DFT results

Task: estimate the transition-state theory with Eckart tunneling on ωB97M-V//ωB97X-D3(BJ) result for the gas-phase ligand exchange Cu(hfac)(cod) + AlH3 → CuH(cod) + AlH2(hfac) (cod: 1,5-cyclooctadiene, hfac: hexafluoroacetylacetonate) (remark: not checked against measurements; in ωB97M-V at 300 °C it's limited by collisions, so only an upper bound; overstated, as the saddle lies below the reactants).
Answer: log10 of the reaction probability per collision (100 °C, high-pressure limit) 0.0, log10 of the reaction probability per collision (200 °C, high-pressure limit) 0.0, log10 of the reaction probability per collision (300 °C, high-pressure limit) 0.0 and log10 of the reaction probability per collision (400 °C, high-pressure limit) 0.0

Q: What does transition-state theory with Eckart tunneling on ωB97M-V//ωB97X-D3(BJ) give for the gas-phase abstraction Ga(CH3)3 + O → Ga(CH2)(CH3)2 + OH (remark: in ωB97M-V at 300 °C it's limited by collisions, so only an upper bound; overstated, as the saddle lies below the reactants; the pair may be trapped as a complex)?
A: The log10 of the reaction probability per collision (100 °C, high-pressure limit) is 0.0, the log10 of the reaction probability per collision (200 °C, high-pressure limit) is 0.0, the log10 of the reaction probability per collision (300 °C, high-pressure limit) is 0.0 and the log10 of the reaction probability per collision (400 °C, high-pressure limit) is 0.0.

Q: What does transition-state theory with Eckart tunneling on ωB97M-V//ωB97X-D3(BJ) give for the gas-phase protolysis TaF5 + PH3 → Ta(PH2)F4 + HF (remark: this method missed its lab check on rates)?
A: The log10 of the reaction probability per collision (100 °C, high-pressure limit) is -21.1, the log10 of the reaction probability per collision (200 °C, high-pressure limit) is -17.5, the log10 of the reaction probability per collision (300 °C, high-pressure limit) is -15.1 and the log10 of the reaction probability per collision (400 °C, high-pressure limit) is -13.4.

Q: What does transition-state theory with Eckart tunneling on ωB97M-V//ωB97X-D3(BJ) give for the bimolecular gas-phase insertion step SiCl$_{2}$ + SiH(CH$_{3}$)$_{3}$ → CH$_{3}$SiH(CH$_{3}$)SiCl$_{2}$CH$_{3}$ (remark: this method missed its lab check on rates; may be far slower at low pressure)?
A: The log10 of the reaction probability per collision (100 °C, high-pressure limit) is -21.1, the log10 of the reaction probability per collision (200 °C, high-pressure limit) is -17.9, the log10 of the reaction probability per collision (300 °C, high-pressure limit) is -15.8 and the log10 of the reaction probability per collision (400 °C, high-pressure limit) is -14.3.

Task: estimate the transition-state theory with Eckart tunneling on ωB97M-V//ωB97X-D3(BJ) result for the gas-phase reaction Al(CH3)3 + Si(OH)3(Si(OH)3) → Al(Si(OH)3)(CH3)2 + Si(OH)3(CH3) (second reactant: a molecular model of an oxygen vacancy, which is an Si-Si bond; surface modeled: silica) (remark: not checked against measurements; the pair has a much lower bound form, so the molecule may stay on the site instead; another of the model's groups binds in the highest saddle, which may lie too low).
Answer: log10 of the reaction probability per collision (100 °C, high-pressure limit) -12.0, log10 of the reaction probability per collision (200 °C, high-pressure limit) -11.1, log10 of the reaction probability per collision (300 °C, high-pressure limit) -10.5 and log10 of the reaction probability per collision (400 °C, high-pressure limit) -10.1

Task: estimate the transition-state theory with Eckart tunneling on ωB97M-V//ωB97X-D3(BJ) result for gas-phase Co(acac)2 + CH$_{3}$ -> Co(CH$_{3}$C(O)CHC(CH$_{2}$)O)(acac) + CH$_{4}$ (acac: acetylacetonate) (remark: not checked against measurements).
Answer: log10 of the reaction probability per collision (100 °C, high-pressure limit) -8.4, log10 of the reaction probability per collision (200 °C, high-pressure limit) -7.5, log10 of the reaction probability per collision (300 °C, high-pressure limit) -6.8 and log10 of the reaction probability per collision (400 °C, high-pressure limit) -6.4

Q: What does transition-state theory with Eckart tunneling on ωB97M-V//ωB97X-D3(BJ) give for the gas-phase abstraction Co(EtCp)2 + OH → Co(cyclo[C(CH2CH2)CHCHCHCH])(EtCp) + H2O (remark: not checked against measurements)?
A: The log10 of the reaction probability per collision (100 °C, high-pressure limit) is -3.6, the log10 of the reaction probability per collision (200 °C, high-pressure limit) is -3.6, the log10 of the reaction probability per collision (300 °C, high-pressure limit) is -3.6 and the log10 of the reaction probability per collision (400 °C, high-pressure limit) is -3.7.

Task: estimate the transition-state theory with Eckart tunneling on ωB97M-V//ωB97X-D3(BJ) result for the reaction of Pt(CH$_{3}$)$_{2}$(CO)$_{2}$ with HBr to form Pt(CH$_{3}$)Br(CO)$_{2}$ and CH$_{4}$ in the gas phase (remark: this method missed its lab check on rates).
Answer: log10 of the reaction probability per collision (100 °C, high-pressure limit) -13.8, log10 of the reaction probability per collision (200 °C, high-pressure limit) -11.8, log10 of the reaction probability per collision (300 °C, high-pressure limit) -10.5 and log10 of the reaction probability per collision (400 °C, high-pressure limit) -9.5

Q: What does transition-state theory with Eckart tunneling on ωB97M-V//ωB97X-D3(BJ) give for the gas-phase ligand exchange Sc(Me-amd)Cp2 + SiH3N(CH3)2 → Sc(N(CH3)2)Cp2 + SiH3N(C(CH3)(NCH3))(CH3) (Me-amd: N,N'-dimethylacetamidinate) (remark: not checked against measurements)?
A: The log10 of the reaction probability per collision (100 °C, high-pressure limit) is -17.8, the log10 of the reaction probability per collision (200 °C, high-pressure limit) is -15.7, the log10 of the reaction probability per collision (300 °C, high-pressure limit) is -14.4 and the log10 of the reaction probability per collision (400 °C, high-pressure limit) is -13.4.

Q: What does transition-state theory with Eckart tunneling on ωB97M-V//ωB97X-D3(BJ) give for the gas-phase oxidative addition Rh(Me-amd)(CO)2 + HI → RhH(Me-amd)I(CO)2 (Me-amd: N,N'-dimethylacetamidinate) (remark: this method missed its lab check on rates; may be far slower at low pressure)?
A: The log10 of the reaction probability per collision (100 °C, high-pressure limit) is -7.0, the log10 of the reaction probability per collision (200 °C, high-pressure limit) is -6.5, the log10 of the reaction probability per collision (300 °C, high-pressure limit) is -6.1 and the log10 of the reaction probability per collision (400 °C, high-pressure limit) is -5.9.

Q: What does transition-state theory with Eckart tunneling on ωB97M-V//ωB97X-D3(BJ) give for the gas-phase protolysis Al(CH3)(OH)Cl + H2O → Al(OH)2Cl + CH4 (remark: this method missed its lab check on rates)?
A: The log10 of the reaction probability per collision (100 °C, high-pressure limit) is -4.3, the log10 of the reaction probability per collision (200 °C, high-pressure limit) is -4.3, the log10 of the reaction probability per collision (300 °C, high-pressure limit) is -4.3 and the log10 of the reaction probability per collision (400 °C, high-pressure limit) is -4.3.

Q: What does transition-state theory with Eckart tunneling on ωB97M-V//ωB97X-D3(BJ) give for the gas-phase abstraction Rh(MeCp)(chd) + H → Rh(cyclo[CH2CHCHCHCHCH])(MeCp) + H2 (chd: 1,3-cyclohexadiene) (remark: not checked against measurements)?
A: The log10 of the reaction probability per collision (100 °C, high-pressure limit) is -4.0, the log10 of the reaction probability per collision (200 °C, high-pressure limit) is -3.6, the log10 of the reaction probability per collision (300 °C, high-pressure limit) is -3.4 and the log10 of the reaction probability per collision (400 °C, high-pressure limit) is -3.2.

Task: estimate the transition-state theory with Eckart tunneling on ωB97M-V//ωB97X-D3(BJ) result for the gas-phase oxidative addition Rh(acac)(cod) + CH4 → RhH(acac)(CH3)(cod) (acac: acetylacetonate, cod: 1,5-cyclooctadiene) (remark: this method missed its lab check on rates; may be far slower at low pressure).
Answer: log10 of the reaction probability per collision (100 °C, high-pressure limit) -25.7, log10 of the reaction probability per collision (200 °C, high-pressure limit) -21.1, log10 of the reaction probability per collision (300 °C, high-pressure limit) -18.0 and log10 of the reaction probability per collision (400 °C, high-pressure limit) -15.9

Q: What does transition-state theory with Eckart tunneling on ωB97M-V//ωB97X-D3(BJ) give for the gas-phase ligand exchange Nb(CH3)3Cl2 + Zn(C2H5)2 → Nb(C2H5)(CH3)2Cl2 + Zn(C2H5)(CH3) (remark: not checked against measurements; a lower saddle may exist)?
A: The log10 of the reaction probability per collision (100 °C, high-pressure limit) is -10.3, the log10 of the reaction probability per collision (200 °C, high-pressure limit) is -9.6, the log10 of the reaction probability per collision (300 °C, high-pressure limit) is -9.1 and the log10 of the reaction probability per collision (400 °C, high-pressure limit) is -8.8.

Q: What does transition-state theory with Eckart tunneling on ωB97M-V//ωB97X-D3(BJ) give for the gas-phase conversion of IrCl(CO)$_{3}$ to Ir(SiCl$_{3}$)(CO)$_{3}$ via silylation by Si$_{2}$Cl$_{6}$ with release of SiCl$_{4}$ (remark: not checked against measurements)?
A: The log10 of the reaction probability per collision (100 °C, high-pressure limit) is -21.1, the log10 of the reaction probability per collision (200 °C, high-pressure limit) is -18.0, the log10 of the reaction probability per collision (300 °C, high-pressure limit) is -16.0 and the log10 of the reaction probability per collision (400 °C, high-pressure limit) is -14.5.

Q: What does transition-state theory with Eckart tunneling on ωB97M-V//ωB97X-D3(BJ) give for the gas-phase abstraction AlF3 + GeH3 → AlF2 + GeH3F (remark: in ωB97M-V at 300 °C it's limited by the products' separation, so only an upper bound)?
A: The log10 of the reaction probability per collision (100 °C, high-pressure limit) is -16.2, the log10 of the reaction probability per collision (200 °C, high-pressure limit) is -12.7, the log10 of the reaction probability per collision (300 °C, high-pressure limit) is -10.5 and the log10 of the reaction probability per collision (400 °C, high-pressure limit) is -9.1.